Computed values

- PtNiSi (space group P4/nmm, #129): MACE-MPA-0 (machine-learned potential) ΔH<sub>f</sub> -0.6 eV atom⁻¹
- hexagonal TaSi<sub>2</sub>: GGA-PBEsol electronic density of states near the Fermi level (within about 0.2 eV) 0.364 states/eV per atom
- InAl3As4 (space group I4/mmm): GGA-PBEsol stiffness matrix element C33 168.4 GPa, stiffness matrix element C44 14.47 GPa, Voigt-Reuss-Hill Poisson ratio ν<sub>VRH</sub> 0.356, polycrystalline longitudinal sound velocity 4.750 km s⁻¹, S-wave velocity of the polycrystalline material 2.246 km s⁻¹, Θ<sub>D</sub> (elastic) 280.1 K
- ordered HfTe<sub>0.75</sub>Se<sub>0.25</sub> (space group C2, #5): GGA-PBEsol average volume per atom 22 A^3/atom